First-principles data

With PBEsol, we obtain for a substitutional chromium impurity at the tantalum site (CrTa) in rock-salt TaC (1 in every 16 substituted) an energy of substitution of 1.99 eV.
Calculations on a substitutional phosphorus impurity at the oxygen site (PO) in Li3SrNb4O12 (Im-3) (1 in every 24 substituted) with SevenNet-0 (machine-learned potential) yield an energy of substitution of 5.75 eV.
Calculations on ZrGeO4 (I41/amd) with HSE06 yield a calculated VBM–CBM gap of 6.36 eV.
With r2SCAN, we obtain for Se substituting for Te (next to 3 Ag and 1 Te) in Ag2Te2S (P-1) (1 in 12) a DOS near E_F (about ±0.4 eV) of 0.384 states/eV per atom.
Calculations on NaInGe (F-43m) with AM05 yield a DOS near E_F (about ±0.4 eV) of 0.105 states/eV per atom.
Calculations on the (010) surface plane of Zr2CoGa (P21/m) (film 3.7 angstroms in thickness) with LDA (remark: doubtful: it includes the strain energy of another functional's geometry) yield an E_surf of 2.11 J/m².
Calculations on the (11-20) surface plane of Ta2W3 (R-3m) (film 9.0 angstroms in thickness) with HSE06 yield a calculated VBM–CBM gap of 0.00 eV.
Calculations on the (10-10) surface plane of AuBi2Sb (R-3m) (film 5.0 angstroms in thickness) with r2SCAN yield a work function of 3.84 eV.
With HSE06, we obtain for a substitutional indium impurity at the gallium site (InGa) in Ag2Ga2SSe3 (C2) (1 in every 8 substituted) a calculated largest E_g near the Fermi energy of 1.595 eV and a calculated E_gap (HOMO-LUMO) of 1.595 eV.
With r2SCAN, we obtain for Al substituting for Ge in a sheet of GeO (25% Al) a M_tot per cell of 1 μB and a maximum local spin moment of 0.098 μB.
With r2SCAN, we obtain for TiMo2 (P-3m1) a DOS near E_F (about ±0.2 eV) of 1.001 states/eV per atom and a mean carrier speed at the Fermi energy of 4.068 10⁵ m/s.
With r2SCAN, we obtain for BeHgZn3Te5 (Imm2) an electron effective mass of 0.12 m_e.
With LDA, we obtain for the (110) surface of MgCu5 (C2/m) (10.0 Å film) a DOS near E_F (about ±0.2 eV) of 0.340 states/eV per atom.
Calculations on ZrSn2S2Se4 (Cm) with r²SCAN+D3(BJ) yield an average distance between S and its 3 nearest neighbours of 2.594 angstrom.
Calculations on the (100) surface of Sc5In2Al (I4/mmm) (4.5 Å film) with r2SCAN yield a work function of 3.20 eV.
With LAK, we obtain for a neutral N vacancy (site 1 of 2) in TaWN (P31m) (27-atom cell) a DOS near E_F (about ±0.4 eV) of 0.436 states/eV per atom.
Calculations on a substitutional rhodium impurity at the germanium site (RhGe) in LiNbO3-type ZnGeO3 (R3c) (with 25% rhodium) with r2SCAN yield a M_tot per cell of 1 μB and a maximum local spin moment of 0.522 μB.
Calculations on the (110) surface plane of MgCu2SiS2Se2 (Fmm2) (film 13.8 angstroms in thickness) with HSE06 yield an E_surf of 0.63 J/m².
Calculations on a substitutional antimony impurity at the tin site (SbSn) in ZrSnS2Se2 (P-3m1) (1 in every 4 substituted) with LDA yield an energy of substitution of 1.01 eV.
With BEEF-vdW, we obtain for a neutral tungsten vacancy (VW) in WPd5Cu4 (P4/mmm) (40-atom supercell) a DOS near E_F (about ±0.4 eV) of 0.709 states/eV per atom.
Calculations on a substitutional germanium impurity at the selenium site (GeSe) (site 2 of 4) in 4Hc-TaSe2 (P63mc) (with 4.17% germanium) with r²SCAN+rVV10 yield a DOS near E_F (about ±0.4 eV) of 0.628 states/eV per atom.
Calculations on the (010) surface plane of CdZn4Se3Te2 (Imm2) (film 4.2 angstroms in thickness) with PET-OMat-S (machine-learned potential) yield an E_surf of 0.20 J/m².
With r2SCAN, we obtain for a substitutional lead impurity at the iridium site (PbIr) (site 2 of 2) in FeIr3 (P4/mmm) (1 in every 24 substituted) a DOS near E_F (about ±0.4 eV) of 0.890 states/eV per atom, a spin polarization near the Fermi level of -1.79 % and a maximum local spin moment of 3.283 μB.
With r2SCAN, we obtain for a neutral magnesium vacancy (VMg) in Mg2La3Al7 (R-3m) (48-atom supercell) a DOS near E_F (about ±0.4 eV) of 0.399 states/eV per atom.
Experiment gives undoped AlAs (zincblende, F-43m) a band gap of 2.15 eV (300 K, indirect). With r²SCANh, we obtain for a substitutional nickel impurity at the aluminum site (NiAl) in zinc-blende AlAs (1 in every 16 substituted) a calculated largest E_g near the Fermi energy of 0.944 eV, a calculated E_gap (HOMO-LUMO) of 0.742 eV, a M_tot per cell of 3 μB and a maximum local spin moment of 1.423 μB.
With r2SCAN, we obtain for a substitutional scandium impurity at the barium site (ScBa) in cubic BaSnO3 (with 14.3% scandium) a unit cell dimension a of 4.150 angstrom and a relative change in mean atomic volume of 1.346 %.
With r²SCAN+D3(BJ)-ATM, we obtain for neutral boron in an interstitial position (B_{i}) in SrZn2In (R3m) (32 atoms per supercell, pure elements as reference) an E_f of 1.76 eV.
Calculations on the (010) surface plane of InHBr (C2/m) (film 13.1 angstroms in thickness) with LDA yield an electron affinity χ of 3.56 eV.
With r2SCAN, we obtain for a substitutional gadolinium impurity at the indium site (GdIn) in hexagonal InGaO3 (1 in every 6 substituted) a M_tot per cell of 7 μB and a maximum local spin moment of 6.915 μB.
Calculations on the (001) surface of PdTeI (P42/mmc) (11.2 Å film) with r²SCAN+SOC yield an electron affinity χ of 5.41 eV.
With r2SCAN, we obtain for the (100) surface plane of AmOCl (P4/nmm) (film 3.9 angstroms in thickness) an ionization energy of 4.74 eV.
Calculations on Ti5As3 (P63/mcm) with HSE06 yield a DOS near E_F (about ±0.4 eV) of 0.658 states/eV per atom.